First-principles data

EuAuCd (Pnma) was studied in r²SCAN, where its Eu 5d PDOS at EF (states/eV/Eu atom) equals 0.74, its Eu 4f PDOS at EF (states/eV/Eu atom) equals 0.57, its Au 5d PDOS at EF (states/eV/Au atom) equals 0.052 and its Cd 4d PDOS at EF (states/eV/Cd atom) equals 0.006.
Cm₆ZrO₁₂ (R-3) was studied in r²SCAN, where its heat of formation with spin-orbit effects included equals -3.448 eV atom⁻¹ and its density of states at the Fermi level with spin-orbit coupling equals 0.47 per eV per atom.
Within r²SCAN+rVV10, La₂GaAs (Cmcm) is found to have an Im ε_inter at ħω = 3 eV of 10 and an Im ε_inter at ħω = 5 eV of 8.3.
SrHgNpI₆ (P312) was studied in r²SCAN+rVV10, where its conduction-band density-of-states effective mass equals 13 m0, its effective DOS Nc (T = 300 K) equals 1.2e+21 cm^-3, its energy separation to the next conduction band of the same spin equals 0.00 eV, its hole effective mass equals 1.7 m0, its mdh* equals 1.8 m0 and its Nv at 300 K equals 6e+19 cm^-3.
Within r²SCAN, Y4Co4Al (C2/m) is found to have a 11 component of the elastic stiffness tensor in Voigt notation of 84.2 GPa, a 12 component of the elastic stiffness tensor in Voigt notation of 63.9 GPa, a 13 component of the elastic stiffness tensor in Voigt notation of 59.9 GPa, a 22 component of the elastic stiffness tensor in Voigt notation of 125 GPa, a 23 component of the elastic stiffness tensor in Voigt notation of 62.9 GPa and a 33 component of the elastic stiffness tensor in Voigt notation of 121 GPa.
Ba₃Pd (Imm2) was studied in r²SCAN+rVV10, where its V/N equals 47.5 Å³/atom.
Within r²SCAN+rVV10, C₁₆H₂₈N₆O₁₈P₄Zn₂ (P-1) is found to have a m*h (∥ [1−10]) of 21 m0.
RhNb₃(PO₄)₆ (R3) was studied in r²SCAN, where its occupation n_4d per Rh atom equals 7.2, its mean energy of the filled rhodium 4d states measured from the valence band edge equals -1.74 eV, its occupation n_4d per Nb atom equals 2.5, its mean energy of the filled niobium 4d states measured from the valence band edge equals -6.08 eV, its occupation n_3p per P atom equals 1.0 and its mean energy of the filled phosphorus 3p states measured from the valence band edge equals -6.63 eV.
Pd₁₄AgSb (P4/mmm) was studied in r²SCAN, where its Im ε_inter at ħω = 3 eV equals 9.9 and its Im ε_inter at ħω = 5 eV equals 5.4.
Within r²SCAN, CaScPt₂Zn (I-4m2) is found to have an average QTAIM charge of Ca of 1.44 e, an average QTAIM charge of Sc of 1.59 e, an average QTAIM charge of Pt of -1.57 e and an average QTAIM charge of Zn of 0.10 e.
Within r²SCAN, SnOF2 (P21) is found to have an occupation n_5s per Sn atom of 0.6, a mean energy of the filled tin 5s states measured from the valence band edge of -6.81 eV, an occupation n_5p per Sn atom of 0.8, a mean energy of the filled tin 5p states measured from the valence band edge of -4.21 eV, an occupation n_2p per O atom of 5.0 and a mean energy of the filled oxygen 2p states measured from the valence band edge of -1.64 eV.
Within r²SCAN, IrCu₄Zn₅ (P4/mmm) is found to have a Re εr at 633 nm wavelength of -13 and an imaginary part of the dielectric constant at a wavelength of 633 nm of 9.4.
TaV₆Mo₂ (C2/m) was studied in r²SCAN, where its incompressibility K equals 193 GPa.
MgHg2S3 (Imm2) was studied in r²SCAN+rVV10 shifted to the HSE06 gap, where its calculated excess of the optical onset over the energy gap equals 0.07 eV, its E_onset (direct absorption, α = 10/μm) equals 2.75 eV, its 589 nm absorption coefficient due to k-conserving transitions equals 6.0 per μm and its maximum theoretical PV efficiency for a 0.5-micrometer-thick absorber (direct absorption only) equals 29.1 %.
SrZn2Al2 (I4/mmm) was studied in r²SCAN, where its lightness in the CIE L*a*b* color space equals 80, its redness (a*) equals -2, its colour coordinate b* equals -1 and its chroma in the CIE L*a*b* colour space equals 2.
Hg₂SeS (P3m1) was studied in r²SCAN+rVV10, where its occupation n_5d per Hg atom equals 10, its centroid of the occupied Hg 5d PDOS (EF = 0) equals -6.67 eV, its occupation n_4p per Se atom equals 5.0, its centroid of the occupied Se 4p PDOS (EF = 0) equals -2.56 eV, its occupation n_3p per S atom equals 5.0 and its centroid of the occupied S 3p PDOS (EF = 0) equals -2.99 eV.
Within r²SCAN, Ba₂Zn₂P₂O (C2/m) is found to have a 11 component of the elastic stiffness tensor in Voigt notation of 123 GPa, a 12 component of the elastic stiffness tensor in Voigt notation of 23.5 GPa, a 13 component of the elastic stiffness tensor in Voigt notation of 37.3 GPa, a 22 component of the elastic stiffness tensor in Voigt notation of 144 GPa, a 23 component of the elastic stiffness tensor in Voigt notation of 41.3 GPa and a 33 component of the elastic stiffness tensor in Voigt notation of 87.1 GPa.
WMoCr (Amm2) was studied in r²SCAN, where its ωp equals 5.08 eV, its rms Fermi velocity ⟨v_F²⟩^(1/2) equals 5.71 ×10⁵ m/s, its product of electrical resistivity ρ and carrier mean free path λ equals 11.8 ×10⁻¹⁶ Ω m², its plasma frequency along the direction where it is lowest equals 4.12 eV, its maximum Drude plasma frequency equals 5.57 eV and its electrical resistivity times electron mean free path (ρ·λ) for transport along the best axis equals 9.80 ×10⁻¹⁶ Ω m².
Within r²SCAN+U, Ag₂NiPdO₄ (P2/m) is found to have a normalized volume derivative of the magnetic moment, (V/M)(dM/dV) of 0.02 and an incompressibility K of 140 GPa.
Nb2Ru5GeB2 (P4/mbm) was studied in r²SCAN, where its V/N equals 12.7 Å³/atom.
Within r²SCAN+rVV10, 2H-VSe₂ is found to have a calculated minimum direct energy gap of 0.62 eV.
Ti₅P₃O (P6₃/mcm) was studied in r²SCAN, where its ωp equals 2.71 eV, its rms Fermi velocity ⟨v_F²⟩^(1/2) equals 3.08 ×10⁵ m/s, its product of electrical resistivity ρ and carrier mean free path λ equals 22.1 ×10⁻¹⁶ Ω m², its plasma frequency along the direction where it is lowest equals 2.33 eV, its maximum Drude plasma frequency equals 3.35 eV and its electrical resistivity times electron mean free path (ρ·λ) for transport along the best axis equals 14.9 ×10⁻¹⁶ Ω m².
Within r²SCAN, VFePt₆ (P4/mmm) is found to have a lightness in the CIE L*a*b* color space of 85, a redness (a*) of 3, a colour coordinate b* of 1 and a chroma in the CIE L*a*b* colour space of 4.
SrAlF₅ (C2/c) was studied in r²SCAN, where its electron effective mass at 4° from the c axis equals 0.55 m0, its effective mass of electrons along the crystallographic b axis equals 0.57 m0 and its CB effective mass me* at 4° from the a* direction equals 0.58 m0.
Within r²SCAN+rVV10, C24H22Na2O12P4 (P-1) is found to have an electron band mass of 5.70 m0.
TaS₂I₂ (P-1) was studied in r²SCAN+rVV10, where its EFG Vzz (Ta) equals 18.7 ×10²¹ V/m², its electric field gradient asymmetry η at the tantalum nucleus equals 0.21, its absolute value of eQV_zz/h at the tantalum nucleus equals 1433 MHz and its maximum tantalum nuclear quadrupole resonance (NQR) frequency equals 306 MHz.
Within r²SCAN, KLi₆RhO₆ (R-3m) is found to have a Curie point Tc of 142 K, a mean-field transition temperature TMF of 196 K, a ΘCW of 196 K and a width of the magnon spectrum of 99 meV.
RhTi₃Te₆ (R-3) was studied in r²SCAN, where its occupation n_5p per Te atom equals 4.3 and its centroid of the occupied Te 5p PDOS (EF = 0) equals -3.46 eV.
RuSi₄P₄ (P1) was studied in r²SCAN, where its splitting of the top two valence bands equals 0.19 eV.
Within r²SCAN+U, K2PuI4Cl2 (C2/m) is found to have an EFG Vzz (K) of -1.12 ×10²¹ V/m², an electric field gradient asymmetry η at the potassium nucleus of 0.01, an absolute value of eQV_zz/h at the potassium nucleus of 1.63 MHz, a maximum potassium nuclear quadrupole resonance (NQR) frequency of 0.816 MHz, an EFG Vzz (I) of 16.6 ×10²¹ V/m² and an electric field gradient asymmetry η at the iodine nucleus of 0.54.
Within r²SCAN, Ti₂PtCu₂AuZn₂ (P-4m2) is found to have an electronic DOS at the Fermi energy of 0.64 per eV per atom.
Sr₃Zn₂Ga₂ (C2/m) was studied in r²SCAN, where its dNN(Ga–Ga) equals 2.58 angstrom, its nearest-neighbour bond length d(Zn–Ga) equals 2.60 angstrom, its nearest-neighbour bond length d(Sr–Zn) equals 3.24 angstrom and its nearest-neighbour bond length d(Sr–Ga) equals 3.26 angstrom.